Calculated properties

compound & case & functional & remark & ionization energy averaged over both surfaces [eV] & EA (average of both surfaces) [eV] & theoretical E_gap (counting any surface states) [eV] \\
\hline
a free-standing (001) film of 6 cation layers cut from monoclinic (P21/c) ZrO2 & with 1 × (O replaced by 2 F) on each face per 27 Å² cell & r2SCAN+rVV10 & not checked against measurements; the k-mesh can miss a band edge & 7.63 & 3.51 & 4.11 \\
vacuum-separated HfO₂ (010) slab containing 6 cation planes and constructed from the non-centrosymmetric orthorhombic structure (space group Pca2_1) & polarization axis c, +1.5% applied biaxial strain, adsorbate-free & r2SCAN+rVV10 & not checked against measurements; it may have no barrier to the lower form; only metastable; the k-mesh can miss a band edge & 7.44 & 3.21 & 4.22 \\
T-phase (P42/nmc) Hf₀.₅Zr₀.₅O₂ (100) film with 4 layers of metal ions and vacuum on both sides & bare slab with cations ordered in alternating Hf and Zr planes, Miller indices for a 3.6 × 3.6 × 5.2 Å cell & HSE06 on r2SCAN+rVV10 geometries & not checked against measurements; the film left that phase as it relaxed, and what it became depends on the search; the k-mesh can miss a band edge & 6.80 & 1.69 & 5.11 \\